Calculated properties

Calculations on Cs3InP2 (space group P-1) with r2SCAN+rVV10 shifted to the HSE06 gap yield a refractive index at 589 nm (at 53° from b) of 2.79, a refractive index at 589 nm (at 39° from b) of 2.99 and a refractive index at 589 nm (at 36° from a) of 3.19. Calculations on Na4Sc3AlO8 (space group No. 166) with r2SCAN shifted to the HSE06 gap yield a refractive index at 589 nm (across c) of 1.87 and a refractive index at 589 nm (along c) of 1.77.